| crystal | space group | method | remark | Pugh ratio (K/G) | speed of longitudinal sound waves [km/s] | transverse elastic wave velocity v$_{t}$ [km/s] | mean sound speed [km/s] | Θ$_{D}$ [K] | κ$_{min}$ [W/m-K] |
|---|---|---|---|---|---|---|---|---|---|
| silver bismuth selenide (AgBi$_{2}$Se$_{4}$) | C2/m | r²SCAN+rVV10 | metallic, and in good metals electrons carry most of the heat | 3.87 | 2.68 | 1.18 | 1.33 | 131 | 0.31 |